DFT-r2SCAN gives RbNi12CuZn9Sb2 [P4/mmm] an ω_max(Γ) without LO-TO splitting of 271 cm⁻¹.